First-principles data

## alpha-Al2O3 [R-3c, rhombohedral], complex formed by substitutional nitrogen on the oxygen site and an oxygen vacancy, charge +2, spin 1/2, about C1 symmetry, nucleus: Al with 4 O at 1.80 to 1.92 Å and 1 N at 1.92 Å, 1.92 Å from the atom with the most spin
DD-PBE0 on HSE06 geometries results
remark: the isotropic part lacks core polarization
isotropic ²⁷Al hyperfine coupling a: -20.6 MHz
axial ²⁷Al hyperfine coupling b (A∥ = a + 2b): 1.30 MHz